First-principles data

α-cristobalite SiO2(101) with a single-silanol density of 4.9 nm⁻², band of the Si-O stretch of OH bonded to Si (the lower in wavenumber of 2 such; 2 modes per cell) at the reacting site after the step O-Ru(C5H5)(CO)2* + H2O → O-Ru(OH)(CO)2* + CpH (earlier: RuCpEt(CO)2 binds at O-H and loses Et as C2H6), A_cell = 1.6 nm²; DFT (PBEsol) (remark: the product may have lower forms); average length of the stretching bonds: 1.636 angstrom
β-Si3N4(0001) with NH2 and NH coverages of 6.0 and 6.0 nm⁻², band of the symmetric N-H stretch of weakly hydrogen-bonded NH2 bonded to Si (one mode per cell) at the reacting site after the step N-H* + Hf(NMe2)4 → N-Hf(NMe2)3* + HNMe2, A_cell = 1.5 nm²; DFT (PBEsol) (remark: the product may have lower forms); average length of the stretching bonds: 1.022 angstrom